Relaxed structures from a DFT study of these cases:
- an O vacancy with 2 N in place of 2 O beside it near the interface of amorphous La2O3 on amorphous SiO2
- an O vacancy near the interface of amorphous La2O3 on amorphous SiO2

They can include metastable forms and reference structures, such as a clean host or a free molecule. Learned potentials proposed many of the starting structures, and made any amorphous part.

A periodic cell (La36N2O121Si35, charge +5, net moment 1 μB), relaxed in r2SCAN:
194
Lattice="11 0 0 0 11 0 0 0 26.0342" pbc="T T T"
Si 1.432 3.866 0.042
O 5.911 8.159 0.237
O 4.731 5.829 0.265
La 1.378 0.813 0.375
O 0.885 8.191 0.371
O 7.452 10.989 0.434
La 10.401 6.287 0.492
La 8.639 2.963 0.655
O 2.824 3.333 0.745
O 9.993 0.463 0.792
O 0.153 3.464 0.976
O 3.126 10.478 0.96
La 2.798 7.038 1.333
O 5.969 3.293 1.422
O 8.797 5.093 1.923
La 7.332 9.181 2.183
O 5.525 10.671 2.333
O 0.758 6.09 2.438
La 6.507 5.447 2.584
O 1.392 0.953 2.883
O 8.743 2.241 2.852
La 3.499 3.724 3.018
O 4.118 5.937 3.071
O 9.507 8.778 3.174
La 10.153 0.232 3.303
O 2.609 8.364 3.261
La 3.351 10.613 3.267
La 6.512 1.634 3.461
La 10.528 4.088 3.478
O 6.58 7.629 3.759
La 0.409 7.696 4.046
O 5.959 3.974 4.207
O 3.957 1.867 4.3
O 7.927 10.715 4.263
O 1.795 3.926 4.605
La 4.227 7.488 4.897
O 10.509 2.174 5.041
O 10.325 5.742 5.185
La 1.747 1.713 5.374
O 0.349 10.319 5.356
La 8.007 8.608 5.496
O 3.594 10.134 5.719
O 6.553 1.57 5.905
O 1.921 7.462 5.981
La 8.774 1.172 6.299
La 5.189 3.473 6.342
O 5.843 8.411 6.477
O 4.238 5.742 6.614
La 1.866 5.223 6.654
La 1.735 9.535 6.97
La 9.234 5.173 7.147
La 5.389 10.698 7.177
O 2.676 2.899 7.276
O 7.998 10.264 7.331
O 8.385 7.323 7.546
O 6.85 4.643 7.688
O 9.257 2.797 7.992
La 6.003 6.81 8.099
O 0.2 5.494 8.303
O 5.476 1.906 8.47
O 3.294 10.624 8.626
O 0.101 10.456 8.878
La 8.927 9.153 9.203
La 3.373 1.928 9.285
La 7.327 3.032 9.406
La 10.748 1.781 9.567
N 3.457 7.602 9.597
O 6.609 8.473 9.645
O 8.734 1.395 10.428
O 8.561 5.058 10.52
La 10.854 5.65 10.542
La 1.671 9.738 10.488
N 3.698 7.494 10.733
O 0.717 3.511 10.781
O 10.769 8.128 10.758
O 1.846 0.953 10.874
O 3.862 3.417 11.225
O 8.364 9.737 11.596
La 6.248 8.932 11.737
O 6.539 2.934 11.758
O 5.636 0.103 12.346
Si 5.064 3.321 12.296
La 8.164 1.014 12.545
La 1.753 2.586 12.552
La 7.807 5.103 12.625
La 9.961 8.607 12.944
O 1.401 9.449 12.92
O 10.825 1.39 13.008
O 5.291 4.799 12.974
O 10.178 6.092 13.055
La 3.645 6.326 13.12
O 1.611 5.08 13.253
O 7.737 7.547 13.309
O 4.487 2.241 13.424
O 8.851 3.243 13.417
Si 4.86 0.654 13.649
O 5.305 7.693 13.896
O 3.436 10.916 13.909
Si 0.3 5.562 14.099
Si 2.069 10.078 14.249
O 9.484 10.572 14.196
Si 10.586 0.714 14.469
Si 6.767 7.726 14.622
O 5.957 0.548 14.851
Si 9.398 3.367 14.933
O 1.03 0.108 14.992
O 10.69 4.37 15.009
O 0.771 6.841 15.046
O 2.495 8.805 15.188
O 7.034 9.172 15.292
O 9.915 1.904 15.417
O 3.31 6.295 15.536
O 7.154 6.53 15.649
O 8.099 4.071 15.668
Si 2.073 7.4 15.853
Si 6.493 10.526 16.013
O 5.469 4.709 16.237
Si 7.064 5.094 16.416
Si 4.065 5.349 16.719
O 7.669 0.24 16.849
O 5.222 10.166 16.934
O 2.938 4.255 17.039
O 1.975 7.507 17.44
O 0.842 2.809 17.8
O 4.312 6.39 17.922
O 7.496 5.123 17.969
Si 8.168 1.072 18.149
O 9.774 1.258 18.179
O 7.45 2.528 18.179
Si 2.251 3.437 18.265
Si 3.209 7.439 18.523
Si 5.114 9.842 18.518
O 3.328 2.304 18.65
O 3.865 8.867 18.747
Si 10.629 2.473 18.83
Si 8.007 3.881 18.896
O 9.623 3.752 18.981
O 6.53 9.146 18.954
O 4.82 0.207 19.333
O 7.784 0.331 19.526
O 1.859 4.413 19.505
Si 3.711 1.263 19.826
O 2.648 6.877 19.893
Si 7.572 9.816 20.01
O 9.027 9.13 20.236
O 2.38 0.483 20.308
O 0.265 2.095 20.275
O 7.383 4.035 20.375
Si 2.416 5.453 20.603
O 4.332 2.153 21.041
Si 1.038 0.935 21.107
O 3.839 4.836 21.076
O 0.013 10.707 21.214
O 0.306 8.109 21.26
Si 10.231 9.314 21.329
O 6.718 9.826 21.38
Si 4.325 3.532 21.867
O 1.45 5.825 21.861
Si 7.34 3.814 21.958
Si 1.306 7.392 22.312
O 2.843 7.991 22.333
O 7.986 2.389 22.417
O 1.565 1.491 22.542
O 5.79 3.808 22.492
O 8.039 5.066 22.699
O 9.511 9.298 22.777
Si 6.305 9.926 22.89
O 3.37 3.38 23.184
O 4.753 9.588 23.25
O 6.477 0.422 23.492
Si 3.85 8.253 23.544
Si 2.411 2.159 23.734
Si 7.604 1.582 23.771
O 0.775 7.694 23.824
O 7.159 8.886 23.789
O 4.873 7.068 23.945
Si 8.746 8.629 23.992
Si 8.284 5.581 24.196
O 9.007 7.052 24.193
O 8.914 0.866 24.446
O 3.4 1.315 24.707
O 1.309 2.869 24.74
O 0.961 10.294 24.735
O 6.974 2.573 24.865
O 3.008 8.563 24.915
O 6.874 5.815 25.019
Si 1.314 8.777 24.964
O 9.237 4.674 25.086
La 4.947 3.603 25.43
Si 5.627 6.832 25.388
O 9.173 9.307 25.412
O 1.507 5.433 25.791
Si 8.911 10.891 25.778
La 4.969 10.585 25.876

A periodic cell (La36N2O121Si35, charge +6), relaxed in HSE06:
194
Lattice="11 0 0 0 11 0 0 0 26.0342" pbc="T T T"
Si 1.5 3.89 0.067
O 4.761 5.864 0.299
O 5.864 8.217 0.253
La 1.375 0.854 0.362
La 10.483 6.254 0.392
O 0.905 8.194 0.369
O 7.454 0.023 0.452
La 8.627 3.014 0.642
O 9.994 0.506 0.767
O 2.864 3.328 0.794
O 0.176 3.547 0.954
O 3.106 10.555 0.996
La 2.847 7.136 1.341
O 6.1 3.355 1.4
O 8.801 5.11 1.864
La 7.285 9.252 2.201
O 5.508 10.755 2.344
O 0.788 6.138 2.399
La 6.534 5.492 2.583
O 8.829 2.24 2.906
O 1.309 1.028 2.968
La 3.514 3.84 3.051
O 4.15 6.04 3.08
La 10.109 0.204 3.199
O 9.586 8.863 3.192
O 2.622 8.461 3.284
La 3.345 10.744 3.289
La 6.556 1.684 3.432
La 10.467 4.22 3.432
O 6.63 7.654 3.731
La 0.418 7.661 3.971
O 5.936 3.995 4.178
O 7.914 10.706 4.184
O 3.885 1.974 4.337
O 1.815 4.166 4.597
La 4.227 7.559 4.912
O 10.008 5.991 4.953
La 1.578 1.969 5.339
La 8.093 8.515 5.439
O 10.378 2.938 5.459
O 0.129 10.939 5.566
O 3.616 10.134 5.692
O 6.592 1.552 5.837
O 1.848 7.563 6.039
La 8.895 1.159 6.228
La 5.195 3.435 6.298
O 5.922 8.403 6.411
O 4.263 5.786 6.637
La 1.941 5.29 6.706
La 9.276 4.926 6.891
La 1.691 9.702 6.867
La 5.537 10.701 7.023
O 2.708 2.923 7.257
O 8.005 10.254 7.285
O 8.426 7.255 7.496
O 6.9 4.553 7.6
O 9.144 2.684 8.036
La 6.193 6.752 8.001
O 0.117 5.36 8.194
O 5.467 1.784 8.405
O 3.099 10.441 8.665
O 0 10.45 8.88
La 8.915 9.117 9.143
La 3.367 1.81 9.189
La 7.268 2.988 9.398
N 2.963 6.141 9.446
La 10.671 1.807 9.571
O 6.565 8.304 9.706
La 10.62 5.635 10.407
N 3.319 6.578 10.378
La 1.561 9.809 10.428
O 8.701 1.445 10.489
O 8.378 5.044 10.576
O 10.749 8.07 10.675
O 1.751 1.004 10.771
O 0.594 3.588 10.788
O 3.881 3.242 11.093
O 8.405 9.708 11.533
O 6.529 2.91 11.786
La 6.35 8.917 11.772
Si 5.019 3.249 12.23
O 5.67 0.064 12.373
La 1.715 2.643 12.465
La 8.163 1.014 12.568
La 7.735 5.051 12.677
O 5.154 4.771 12.847
La 9.998 8.568 12.89
O 1.473 9.361 12.869
O 10.881 1.388 13.009
O 10.232 6.072 13.024
O 1.663 5.048 13.344
La 3.636 6.318 13.336
O 7.812 7.562 13.343
O 4.446 2.199 13.385
O 8.824 3.212 13.427
Si 4.855 0.623 13.651
O 5.388 7.636 13.886
O 3.453 10.844 13.893
Si 0.305 5.535 14.11
O 9.513 10.545 14.118
Si 2.088 10.011 14.219
Si 10.611 0.678 14.441
Si 6.835 7.727 14.649
O 5.923 0.542 14.877
Si 9.392 3.329 14.935
O 1.028 0.011 14.959
O 10.664 4.346 14.998
O 0.764 6.795 15.097
O 2.502 8.729 15.158
O 7.022 9.179 15.319
O 9.921 1.859 15.388
O 3.302 6.283 15.64
O 8.092 4.038 15.672
O 7.215 6.515 15.652
Si 2.041 7.383 15.916
Si 6.475 10.534 16.042
O 5.491 4.755 16.278
Si 7.101 5.091 16.44
Si 4.087 5.345 16.816
O 7.655 0.263 16.855
O 5.221 10.161 16.974
O 2.981 4.235 17.111
O 1.968 7.544 17.491
O 0.852 2.809 17.822
O 7.551 5.128 17.979
O 4.306 6.401 18
Si 8.173 1.079 18.159
O 9.778 1.264 18.18
O 7.468 2.539 18.207
Si 2.255 3.422 18.316
Si 3.199 7.456 18.58
Si 5.121 9.841 18.559
O 3.317 2.281 18.701
Si 10.642 2.461 18.849
O 3.868 8.874 18.798
Si 8.039 3.886 18.919
O 9.647 3.742 19.018
O 6.535 9.139 18.981
O 4.835 0.205 19.372
O 7.793 0.325 19.525
O 1.853 4.405 19.544
Si 3.727 1.254 19.873
O 2.619 6.879 19.931
Si 7.586 9.815 20.02
O 9.045 9.14 20.241
O 0.286 2.069 20.284
O 2.411 0.471 20.377
O 7.4 4.069 20.383
Si 2.402 5.451 20.637
Si 1.056 0.931 21.141
O 4.355 2.163 21.068
O 3.826 4.84 21.102
O 0.308 8.11 21.279
Si 10.241 9.318 21.339
O 0.036 10.703 21.252
O 6.742 9.834 21.393
Si 4.344 3.545 21.882
O 1.452 5.833 21.902
Si 7.349 3.859 21.962
Si 1.314 7.406 22.326
O 7.99 2.437 22.43
O 2.845 8.014 22.35
O 5.804 3.85 22.494
O 1.571 1.518 22.571
O 8.032 5.125 22.695
O 9.511 9.305 22.78
Si 6.318 9.943 22.897
O 3.418 3.378 23.218
O 4.766 9.611 23.259
O 6.487 0.441 23.492
Si 3.853 8.287 23.552
Si 2.441 2.172 23.749
Si 7.596 1.616 23.767
O 0.79 7.719 23.84
O 7.162 8.9 23.801
O 4.855 7.095 23.974
Si 8.749 8.655 24
Si 8.273 5.626 24.194
O 9.024 7.081 24.224
O 8.903 0.91 24.45
O 3.406 1.309 24.728
O 1.363 2.893 24.77
O 0.959 10.322 24.771
O 6.961 2.596 24.868
O 3.017 8.624 24.922
O 6.876 5.878 25.024
Si 1.323 8.807 24.972
O 9.214 4.689 25.064
Si 5.625 6.881 25.404
O 9.169 9.352 25.409
La 4.978 3.655 25.454
O 1.62 5.452 25.807
Si 8.898 10.929 25.769
La 4.933 10.625 25.874

A periodic cell (La36N2O121Si35, charge +5, net moment 1 μB), relaxed in HSE06:
194
Lattice="11 0 0 0 11 0 0 0 26.0342" pbc="T T T"
Si 1.428 3.855 0.063
O 5.881 8.181 0.249
O 4.71 5.848 0.265
La 1.361 0.802 0.37
O 0.878 8.154 0.354
O 7.435 10.973 0.45
La 10.41 6.248 0.474
La 8.61 2.98 0.66
O 9.975 0.466 0.806
O 2.807 3.323 0.781
O 0.129 3.481 0.975
O 3.112 10.488 0.957
La 2.782 7.037 1.344
O 5.948 3.328 1.437
O 8.777 5.092 1.92
La 7.304 9.213 2.219
O 5.501 10.69 2.339
O 0.732 6.102 2.437
La 6.495 5.454 2.607
O 8.704 2.249 2.839
O 1.357 0.929 2.863
La 3.491 3.746 3.038
O 4.111 5.951 3.077
La 10.131 0.257 3.305
O 2.591 8.367 3.256
O 9.493 8.81 3.252
La 3.317 10.621 3.251
La 6.484 1.649 3.457
La 10.491 4.103 3.472
O 6.566 7.641 3.76
La 0.391 7.682 4.033
O 5.925 3.98 4.212
O 3.91 1.87 4.281
O 7.89 10.735 4.258
O 1.763 3.952 4.595
La 4.207 7.507 4.897
O 10.467 2.196 5.012
O 10.262 5.751 5.154
La 1.707 1.746 5.345
O 0.385 10.428 5.378
La 7.986 8.623 5.498
O 3.607 10.094 5.672
O 6.531 1.587 5.88
O 1.891 7.469 5.97
La 8.741 1.184 6.28
La 5.191 3.497 6.351
O 5.832 8.425 6.481
La 1.873 5.233 6.647
O 4.219 5.755 6.61
La 1.734 9.556 6.933
La 9.228 5.185 7.125
La 5.362 10.72 7.106
O 2.673 2.911 7.251
O 7.997 10.274 7.323
O 8.381 7.328 7.518
O 6.847 4.657 7.685
O 9.24 2.793 7.962
La 6.013 6.824 8.087
O 0.188 5.493 8.269
O 5.48 1.919 8.439
O 3.291 10.64 8.552
O 0.099 10.441 8.869
La 3.375 1.916 9.233
La 8.922 9.141 9.191
La 7.333 3.026 9.385
La 10.746 1.778 9.526
N 3.507 7.6 9.686
O 6.668 8.362 9.709
O 8.759 1.417 10.413
O 8.578 5.034 10.524
La 10.844 5.646 10.505
La 1.653 9.74 10.455
O 0.715 3.517 10.73
O 10.767 8.12 10.729
O 1.824 0.955 10.805
N 3.682 7.499 10.831
O 3.89 3.349 11.181
O 8.389 9.734 11.577
O 6.564 2.908 11.721
La 6.297 8.903 11.771
Si 5.086 3.282 12.254
O 5.68 0.068 12.37
La 8.191 1.013 12.516
La 1.764 2.594 12.48
La 7.825 5.088 12.605
O 5.306 4.771 12.908
La 9.982 8.605 12.912
O 1.385 9.482 12.881
O 10.858 1.443 13.019
O 10.215 6.085 13.018
La 3.682 6.288 13.163
O 1.637 5.055 13.268
O 7.783 7.546 13.335
O 4.516 2.219 13.397
O 8.804 3.228 13.442
Si 4.874 0.633 13.647
O 5.356 7.649 13.9
O 3.441 10.9 13.875
Si 0.312 5.548 14.083
O 9.515 10.59 14.139
Si 2.067 10.078 14.216
Si 10.607 0.729 14.454
Si 6.806 7.714 14.643
O 5.931 0.528 14.878
Si 9.388 3.357 14.941
O 1.039 0.099 14.98
O 10.667 4.372 14.986
O 0.773 6.82 15.043
O 2.486 8.783 15.129
O 7.032 9.164 15.317
O 9.924 1.898 15.415
O 3.308 6.292 15.551
O 8.107 4.053 15.707
O 7.196 6.521 15.667
Si 2.068 7.399 15.841
Si 6.484 10.518 16.035
O 5.478 4.736 16.25
Si 7.08 5.091 16.437
Si 4.068 5.355 16.738
O 7.658 0.246 16.861
O 5.224 10.155 16.964
O 2.955 4.249 17.058
O 1.977 7.543 17.423
O 0.837 2.813 17.808
O 4.298 6.403 17.932
O 7.498 5.119 17.991
Si 8.165 1.072 18.161
O 9.769 1.263 18.188
O 7.451 2.526 18.212
Si 2.251 3.427 18.27
Si 3.193 7.451 18.522
Si 5.109 9.838 18.546
O 3.312 2.28 18.647
Si 10.628 2.473 18.84
O 3.857 8.868 18.77
Si 8.013 3.88 18.917
O 9.626 3.751 18.996
O 6.519 9.137 18.981
O 4.81 0.202 19.357
O 7.784 0.319 19.529
O 1.865 4.398 19.512
Si 3.701 1.262 19.837
O 2.615 6.873 19.876
Si 7.571 9.809 20.022
O 9.027 9.129 20.241
O 2.377 0.486 20.335
O 0.264 2.09 20.281
O 7.398 4.045 20.395
Si 2.404 5.454 20.599
O 4.317 2.174 21.035
Si 1.032 0.937 21.124
O 3.822 4.85 21.09
O 0.006 10.713 21.229
O 0.313 8.123 21.254
Si 10.23 9.316 21.332
O 6.724 9.827 21.393
Si 4.314 3.543 21.871
O 1.437 5.832 21.851
Si 7.329 3.836 21.975
Si 1.31 7.399 22.3
O 2.849 7.988 22.327
O 7.971 2.419 22.457
O 5.777 3.822 22.487
O 1.555 1.496 22.56
O 8.009 5.098 22.713
O 9.51 9.287 22.777
Si 6.303 9.931 22.898
O 3.369 3.377 23.192
O 4.752 9.593 23.255
O 6.472 0.426 23.497
Si 3.847 8.258 23.541
Si 2.41 2.161 23.746
Si 7.575 1.599 23.796
O 0.78 7.694 23.809
O 7.159 8.895 23.795
O 4.871 7.082 23.951
Si 8.744 8.64 23.998
Si 8.261 5.606 24.21
O 9.002 7.065 24.219
O 8.886 0.898 24.48
O 3.394 1.322 24.722
O 1.313 2.865 24.76
O 0.954 10.279 24.756
O 6.926 2.569 24.894
O 3.001 8.564 24.908
O 6.862 5.846 25.04
Si 1.311 8.763 24.96
O 9.203 4.681 25.089
Si 5.61 6.855 25.399
O 9.169 9.331 25.406
La 4.92 3.618 25.465
O 1.516 5.418 25.81
Si 8.89 10.901 25.794
La 4.953 10.58 25.886

A periodic cell (La36N2O121Si35, charge +5, net moment 1 μB), relaxed in HSE06:
194
Lattice="11 0 0 0 11 0 0 0 26.0342" pbc="T T T"
Si 1.395 3.839 0.044
O 4.595 5.827 0.132
O 5.855 8.129 0.241
O 0.924 8.165 0.349
La 1.377 0.785 0.368
O 7.455 10.943 0.44
La 10.364 6.337 0.543
La 8.712 2.942 0.666
O 2.806 3.343 0.726
O 9.989 0.474 0.786
O 3.136 10.479 0.926
O 0.164 3.352 1
La 2.761 6.984 1.33
O 5.845 3.34 1.481
O 8.849 5.038 1.974
La 7.303 9.131 2.167
O 5.527 10.654 2.302
O 0.733 6.052 2.435
La 6.602 5.428 2.658
O 1.375 0.744 2.913
O 8.758 2.228 2.865
La 3.595 3.734 2.928
O 4.195 5.941 3.034
O 9.487 8.687 2.967
La 3.368 10.555 3.204
La 10.126 0.155 3.288
O 2.599 8.315 3.283
La 6.507 1.616 3.438
La 10.567 4.021 3.489
O 6.612 7.597 3.801
La 0.346 7.659 4.045
O 4.014 1.859 4.132
O 7.897 10.684 4.202
O 6.044 3.987 4.25
O 1.853 3.911 4.532
La 4.234 7.417 4.853
O 10.607 1.935 5.024
O 10.403 5.627 5.23
La 1.9 1.749 5.319
O 10.74 9.779 5.437
La 8.048 8.705 5.498
O 3.206 10.528 5.734
O 6.526 1.548 5.856
O 1.923 7.492 5.992
La 8.763 1.134 6.284
La 5.246 3.524 6.347
O 5.727 8.536 6.435
La 1.866 5.23 6.584
O 4.248 5.761 6.572
La 1.493 9.551 6.888
La 5.278 10.773 7.09
O 2.762 2.943 7.224
La 9.26 5.213 7.204
O 7.875 10.316 7.373
O 8.34 7.359 7.49
O 6.854 4.683 7.703
O 9.25 2.805 7.9
La 6.065 6.878 8.029
O 0.263 5.505 8.26
O 5.479 1.907 8.425
O 3.254 10.591 8.67
O 0.065 10.54 8.798
La 3.378 1.933 9.239
La 8.879 9.227 9.247
La 7.349 3 9.343
La 10.756 1.873 9.528
O 6.654 8.232 9.792
O 8.775 1.393 10.366
O 8.748 4.999 10.423
La 1.658 9.831 10.412
La 0.034 5.736 10.502
O 0.793 3.571 10.736
O 10.698 8.217 10.682
O 1.806 1.015 10.793
N 2.781 7.06 10.787
N 3.67 7.769 11.04
O 3.924 3.345 11.178
O 6.603 2.881 11.647
O 8.338 9.764 11.582
La 6.229 8.899 11.824
Si 5.15 3.281 12.219
O 5.693 0.098 12.387
La 8.185 1.03 12.489
La 1.787 2.614 12.501
La 7.933 5.132 12.47
O 5.421 4.778 12.83
La 9.976 8.649 12.892
O 1.376 9.542 12.853
O 10.84 1.508 12.989
O 10.292 6.127 12.969
La 3.734 6.18 13.203
O 7.807 7.531 13.339
O 4.581 2.266 13.404
O 8.764 3.275 13.442
O 1.651 4.998 13.377
Si 4.883 0.668 13.657
O 3.425 10.97 13.844
O 5.378 7.627 13.917
Si 0.316 5.576 14.107
O 9.517 10.638 14.11
Si 2.056 10.134 14.189
Si 10.598 0.789 14.426
Si 6.83 7.702 14.649
O 1.037 0.171 14.944
O 5.9 0.529 14.91
Si 9.34 3.401 14.945
O 10.574 4.467 15.014
O 0.774 6.869 15.041
O 2.469 8.851 15.12
O 7.046 9.176 15.287
O 9.918 1.948 15.393
O 3.3 6.348 15.564
O 8.055 4.031 15.744
O 7.22 6.543 15.709
Si 2.065 7.464 15.833
Si 6.478 10.503 16.038
O 5.449 4.785 16.239
Si 7.058 5.105 16.452
Si 4.05 5.407 16.752
O 7.645 0.244 16.863
O 5.231 10.101 16.971
O 2.936 4.304 17.077
O 1.98 7.615 17.417
O 0.828 2.845 17.804
O 4.293 6.452 17.943
O 7.457 5.118 18.013
Si 8.161 1.078 18.151
O 9.764 1.284 18.152
O 7.431 2.523 18.23
Si 2.247 3.442 18.27
Si 3.176 7.487 18.533
O 3.312 2.283 18.605
Si 5.112 9.838 18.563
Si 10.616 2.486 18.826
O 3.849 8.892 18.832
Si 7.992 3.88 18.928
O 9.608 3.757 18.998
O 6.517 9.138 19.011
O 4.825 0.227 19.337
O 7.812 0.318 19.523
O 1.88 4.367 19.551
Si 3.704 1.28 19.807
O 2.574 6.866 19.858
Si 7.589 9.816 20.024
O 9.038 9.119 20.23
O 2.381 0.502 20.307
O 0.246 2.077 20.264
O 7.392 4.045 20.414
Si 2.412 5.455 20.607
O 4.311 2.204 21.001
Si 1.033 0.935 21.102
O 3.847 4.885 21.099
O 0.315 8.107 21.244
O 0.022 10.698 21.218
Si 10.239 9.305 21.322
O 6.769 9.872 21.408
Si 4.313 3.557 21.863
O 1.451 5.828 21.865
Si 7.329 3.823 21.991
Si 1.317 7.399 22.294
O 2.853 7.999 22.298
O 1.555 1.492 22.538
O 7.975 2.405 22.463
O 5.774 3.803 22.507
O 8.018 5.067 22.751
O 9.513 9.269 22.764
Si 6.311 9.966 22.899
O 3.354 3.382 23.173
O 4.755 9.617 23.218
O 6.449 0.458 23.52
Si 3.867 8.27 23.498
Si 2.399 2.162 23.729
Si 7.591 1.598 23.811
O 0.794 7.703 23.802
O 7.164 8.948 23.82
O 4.92 7.109 23.877
Si 8.744 8.641 23.992
Si 8.256 5.593 24.243
O 8.966 7.064 24.222
O 8.898 0.864 24.462
O 3.391 1.332 24.707
O 1.288 2.856 24.735
O 0.983 10.281 24.747
O 6.986 2.578 24.929
O 3.032 8.557 24.877
Si 1.344 8.764 24.947
O 6.84 5.811 25.06
O 9.213 4.712 25.153
La 4.932 3.595 25.43
Si 5.574 6.828 25.356
O 9.205 9.312 25.401
O 1.404 5.407 25.821
Si 8.909 10.879 25.785
La 4.977 10.556 25.862

A periodic cell (La36N2O121Si35, charge +3, net moment 1 μB), relaxed in HSE06:
194
Lattice="11 0 0 0 11 0 0 0 26.0342" pbc="T T T"
Si 1.165 3.966 0.011
La 5.028 10.41 0.102
La 1.379 0.88 0.314
O 4.668 5.811 0.323
O 5.898 8.114 0.366
O 0.989 8.159 0.451
La 8.752 3.006 0.683
O 2.629 3.602 0.678
O 7.463 10.82 0.7
O 10.02 0.456 0.791
La 10.111 6.621 0.819
O 0.066 3.272 0.982
O 3.122 10.614 1.02
La 2.6 6.696 1.497
O 5.375 3.136 1.723
O 8.615 5.027 2.053
La 7.268 9.01 2.528
O 5.407 10.537 2.529
O 0.516 6.015 2.615
O 9.551 8.42 2.628
La 6.27 5.319 2.738
O 1.431 1.07 2.81
O 8.587 2.105 2.788
La 3.052 3.381 3.02
La 10.145 0.181 3.193
O 2.549 8.142 3.31
La 3.093 10.458 3.347
O 3.93 5.544 3.354
La 6.425 1.565 3.455
La 10.144 4.083 3.769
O 6.343 7.48 4.057
La 0.245 7.679 4.163
O 6.476 3.901 4.379
O 8.078 10.364 4.376
O 3.79 1.917 4.605
O 1.416 3.742 4.676
O 10.329 1.859 4.871
O 0.648 10.09 4.871
La 4.026 7.343 5.114
O 10.23 5.638 5.507
La 1.465 1.615 5.556
O 3.535 9.865 5.696
O 6.427 1.421 5.823
La 7.564 8.511 6.049
O 1.748 7.433 6.106
La 5.245 3.535 6.213
La 8.702 1.012 6.306
La 1.503 5.119 6.611
O 3.89 5.479 6.817
La 1.539 9.555 6.941
O 5.52 8.107 7.056
La 5.116 10.82 7.118
O 8.975 2.993 7.543
O 7.49 10.331 7.535
O 1.678 2.756 7.577
O 8.987 7.843 7.645
La 9.031 5.497 7.713
O 10.674 0.149 7.752
O 6.591 4.823 7.881
O 5.12 2.046 8.198
O 0.2 5.215 8.515
O 3.062 10.683 8.494
La 5.196 6.494 8.67
La 10.651 2.573 9.117
La 7.191 2.827 9.126
La 9.312 9.783 9.119
La 3.129 2.11 9.317
O 8.845 1.241 9.996
O 8.902 4.394 10.024
O 0.171 8.753 10.419
O 1.267 3.486 10.598
La 0.978 5.772 10.578
O 6.695 6.659 10.568
N 3.12 6.975 10.621
La 2.32 9.67 10.64
N 4.069 7.807 11.008
O 2.462 0.882 11.097
O 4.019 3.594 11.263
O 8.446 9.694 11.345
O 6.586 2.676 11.394
La 6.359 8.624 11.736
La 8.041 5.225 11.938
La 8.286 1.023 12.19
Si 5.302 3.241 12.188
O 5.822 10.907 12.335
La 1.992 2.52 12.581
O 10.552 6.242 12.571
La 10.155 8.735 12.643
O 10.893 1.581 12.776
La 4.034 6.114 12.844
O 5.771 4.619 12.899
O 1.506 9.48 12.901
O 1.764 5.025 13.12
O 8.645 3.291 13.247
O 4.697 2.138 13.273
O 8.091 7.558 13.328
Si 5.029 0.55 13.57
Si 0.425 5.631 13.817
O 5.632 7.6 13.824
O 9.628 10.677 13.909
O 3.57 10.895 13.877
Si 10.659 0.871 14.22
Si 2.154 10.157 14.205
O 10.555 4.549 14.632
Si 7.063 7.689 14.595
Si 9.323 3.457 14.691
O 1.137 0.331 14.759
O 6.032 0.489 14.843
O 0.868 6.868 14.829
O 9.989 2.038 15.173
O 2.458 8.938 15.239
O 7.21 9.15 15.296
O 3.398 6.367 15.379
O 8.168 4.029 15.699
O 7.386 6.559 15.709
Si 2.132 7.426 15.691
Si 6.645 10.502 15.976
O 5.542 4.817 16.135
Si 7.156 5.103 16.375
Si 4.135 5.455 16.591
O 7.823 0.283 16.754
O 3.034 4.336 16.965
O 5.444 10.166 16.993
O 1.993 7.456 17.294
O 0.878 2.958 17.729
O 4.355 6.485 17.812
O 7.465 5.089 17.973
Si 8.263 1.097 18.071
O 9.858 1.349 18.088
O 7.49 2.514 18.215
Si 2.31 3.542 18.182
Si 3.213 7.499 18.387
Si 5.133 9.883 18.544
O 3.315 2.347 18.583
O 3.828 8.953 18.598
Si 10.675 2.579 18.75
O 9.644 3.821 18.943
Si 8.023 3.883 18.909
O 6.444 9.158 19.203
O 4.788 0.264 19.32
O 7.896 0.298 19.411
O 1.94 4.506 19.434
Si 3.691 1.341 19.789
O 2.68 6.978 19.791
Si 7.581 9.896 20.098
O 0.291 2.181 20.199
O 2.371 0.567 20.309
O 7.482 3.997 20.437
O 8.999 9.144 20.353
Si 2.456 5.569 20.527
O 4.284 2.272 20.986
O 3.87 4.963 21.04
Si 1.017 1.029 21.073
O 10.981 10.808 21.186
O 0.351 8.225 21.316
Si 10.244 9.396 21.386
O 6.834 10.203 21.498
Si 4.297 3.639 21.834
O 1.459 5.912 21.769
Si 7.331 3.811 22.022
Si 1.34 7.445 22.332
O 2.896 7.978 22.353
O 1.493 1.611 22.515
O 5.761 3.857 22.467
O 7.884 2.378 22.582
O 8.041 5.021 22.814
O 9.57 9.398 22.85
Si 6.282 10.064 22.963
O 3.296 3.521 23.117
O 4.756 9.598 23.19
Si 3.884 8.278 23.57
O 6.302 0.504 23.723
Si 2.294 2.355 23.696
O 7.17 9.018 23.813
O 0.85 7.704 23.856
Si 7.469 1.63 23.959
O 4.901 7.107 24.02
Si 8.746 8.694 24.003
O 8.955 7.112 24.126
Si 8.277 5.637 24.281
O 8.742 0.852 24.622
O 1.15 3.066 24.644
O 3.249 1.554 24.728
O 0.979 10.255 24.811
O 3.068 8.613 24.941
Si 1.378 8.749 25.04
O 6.903 2.643 25.066
O 6.87 5.866 25.105
O 9.232 4.833 25.252
Si 5.594 6.819 25.48
O 9.177 9.291 25.451
La 4.758 3.522 25.585
O 1.077 5.54 25.926
Si 8.853 10.829 25.922
